Simulation summary

* 4H polytype of SiC (P6₃mc) in which boron occupies 1.56% of the carbon sites (7.6×10²⁰ dopants per cm³), neutral dopants periodically arranged on quasi-cubic sites (4 Si neighbors, symmetry 3m), undoped lattice constants from r2SCAN, SOC omitted: HSE06 on r2SCAN geometries (remark: not checked against measurements; another form is close in energy, and other methods may prefer it; its carriers are neither clearly free nor bound; the valence band edge is ill-defined) computed mean energy of the second-lowest minority-spin impurity band in the gap (above the valence band edge) 0.38 eV, computed bottom of the second-lowest minority-spin impurity band in the gap (above the valence band edge) 0.36 eV, computed top of the second-lowest minority-spin impurity band in the gap (above the valence band edge) 0.480 eV, filling of the second-lowest minority-spin impurity band in the gap 24 %, share on B of the second-lowest minority-spin impurity band in the gap 18 %, contribution from atoms neighbouring the B impurity to the second-lowest-lying minority-spin defect band in the gap 18 %